{"compound": "Re transport along the coincidence interface of Mo(110) with β-Si₃N₄(0001)", "system": "15:2 surface unit cells, twist angle 19.5°, in-plane strain in Si₃N₄ of 3.6% and 1.5%", "method": "RPBE", "remark": "the same calculation in r2SCAN missed its lab check; an idealized interface", "migration barrier of the pair of substitutional Re and a vacancy on Mo sites (along [-111]) [eV]": 2.84, "migration barrier of the pair of substitutional Re and a vacancy on Mo sites (along [1-12]) [eV]": 2.84, "migration barrier of the Re interstitial or interstitialcy (along [-111]) [eV]": 4.54, "migration barrier of the Re interstitial or interstitialcy (along [1-12]) [eV]": 4.21}
{"compound": "AlN (101̄0) facet with one Al–OH bond per top Al and one N–H bond per top N", "system": "reaction O-H* + ZnEt2 → O-ZnEt* + C2H6 (first ligand exchange), 0.93 nm² supercell", "method": "transition-state theory on r²SCAN+rVV10", "remark": "this method missed its lab check on barriers", "log10 of the rate constant of crossing the barrier in s⁻¹ (from the adsorbed state, 100 °C)": 5.0, "log10 of the rate constant of crossing the barrier in s⁻¹ (from the adsorbed state, 200 °C)": 6.8, "log10 of the rate constant of crossing the barrier in s⁻¹ (from the adsorbed state, 300 °C)": 8.0, "log10 of the rate constant of crossing the barrier in s⁻¹ (from the adsorbed state, 400 °C)": 8.8}
{"compound": "TaSi₂(101̄2) slab with one Hf atom substituted at the Ta site 0.8 Å below its Si-terminated surface", "method": "rev-vdW-DF2", "distance from Hf to the nearest Ta [Å]": 3.24}
{"compound": "heavily doped ZnSe (F-43m) with 3.12% substitution of Zn by Li ([Li] = 6.9×10²⁰ cm⁻³)", "system": "periodic charge-neutral doping, pristine r2SCAN lattice constants, SOC not included", "method": "LAK on r²SCAN geometries", "remark": "not checked against measurements", "Fermi level below the valence band edge (undoped host with as many holes in jellium) [eV]": 0.140}
{"compound": "Ge at the bcc Mo Σ13 (510)[001] symmetric tilt boundary", "system": "solute on the Mo site 1.3 Å away from the interface plane, boundary area of 0.76 nm² per solute atom", "method": "r²SCAN", "remark": "this method missed its lab check", "segregation energy from a substitutional site in bulk Mo (negative if bound) [eV]": -1.00}
{"compound": "amorphous Ga-Zn oxide (Ga:Zn = 2:1)", "system": "Ga atom (with a share of the trapped electrons; neighbours O at 1.90, 1.95 and 1.95 Å; nearest metal Ga at 2.50 Å; 1.09 Å from the defect) at an O vacancy with one H 3.0 Å away (charge -1; as H on metal; the missing O was bonded to 2 Ga and 2 Zn; the metals nearest to the vacant site are Ga at 1.1 Å, Ga at 1.7 Å, Zn at 2.5 Å, Ga at 3.2 Å and Zn at 3.4 Å)", "method": "HSE06 on r²SCAN geometries", "remark": "such values missed their lab check; a learned potential made the glass; metals trap two of the electrons; includes a lasting rearrangement of the glass", "quadrupole coupling C_Q of ⁷¹Ga [MHz]": -27.0, "field-gradient asymmetry η": 0.61}
{"compound": "third intermediate along the aqueous H₃PO₄ etching pathway of SnO₂, modeled as Sn-O bond cleavage in the Sn(OH)₃-OSn(OH)₃ cluster", "system": "no further explicit waters, etchant at 1 mol/L, a path on which the metal first binds the new group; at this point: with the bond whole and a new group other than water on the metal", "method": "ωB97M-V/SMD//B3LYP-D4", "Sn-O Wiberg bond order (bond to the leaving group)": 0.32, "intrinsic atomic orbital charge on the central Sn [e]": 2.01, "intrinsic atomic orbital charge on the leaving O [e]": -0.84}
{"compound": "(101)-oriented alpha-cristobalite SiO₂ with 4.9 Q3 Si-OH surface sites per nm²", "system": "band of the O-H stretch of weakly hydrogen-bonded OH bonded to Si (the higher in wavenumber of 2 such; one mode per cell) at the reacting site after the step O-SiMe3* + ZnEt2 → O-ZnEt* + SiMe3Et (earlier: SiMe3(NMe2) binds at O-H and loses NMe2 as HNMe2), cell area 1.6 nm²", "method": "rev-vdW-DF2", "remark": "such values missed their lab check in r2SCAN+rVV10; the product may have lower forms", "harmonic wavenumber [cm-1]": 3629}
{"compound": "amorphous indium-gallium oxide (1:2 In:Ga)", "system": "In atom (bonded to 7 O; to 5 O without the defect; 2.57 Å from the defect) at interstitial H (charge +1; as a hydroxyl; nearest metals Ga at 2.4 Å, In at 2.6 Å, In at 2.7 Å, In at 2.9 Å and Ga at 3.1 Å)", "method": "r²SCAN", "remark": "such values missed their lab check, which had only other elements; a learned potential made the glass", "quadrupole coupling C_Q of ¹¹⁵In [MHz]": 162, "field-gradient asymmetry η": 0.75}
{"compound": "amorphous In-Ga-Zn oxide (In:Ga:Zn = 5:1:3)", "system": "O atom (bonded to 2 In and 2 Zn; 2.80 Å from the defect) at an O vacancy (charge +2; the missing O was bonded to 2 In and 2 Zn; nearest metals In at 2.1 Å, Zn at 2.4 Å, In at 2.5 Å, Zn at 2.7 Å and Zn at 2.9 Å)", "method": "LAK on r²SCAN geometries", "remark": "such values missed their lab check; a learned potential made the glass; includes a lasting rearrangement of the glass", "quadrupole coupling C_Q of ¹⁷O [MHz]": 2.19}
{"compound": "Ir", "space_group": "Fm3̄m, #225", "system": "atomic N adsorbate on the (111)-oriented surface, stepped (332) slab, no reconstruction, step type: B (close-packed, triangular microfacet), terrace width: 12.5 Å, coverage: 1 N per 8.1 Å of step, site: fcc hollow at step, Ir coordination: 2 edge + 1 terrace", "method": "PBEsol", "remark": "not checked against measurements; on a coarse k-mesh; may be a saddle", "energy above its best site at the step [eV]": 0.20}
{"compound": "amorphous In-Zn oxide (In:Zn = 1:2)", "system": "O atom (bonded to 3 In; 3.59 Å from the defect) at an O vacancy (charge 0; the missing O was bonded to 2 In and 2 Zn; nearest metals In at 1.5 Å, Zn at 1.9 Å, Zn at 2.4 Å, In at 2.5 Å and Zn at 2.9 Å)", "method": "r²SCAN", "remark": "not checked against measurements; a learned potential made the glass; includes a lasting rearrangement of the glass; with the core hole its sign may differ", "initial-state O 1s binding-energy shift (relative to its element's mean in the defect-free film) [eV]": -0.39, "initial-state O 1s binding-energy shift (relative to the same atom without the defect) [eV]": 0.09}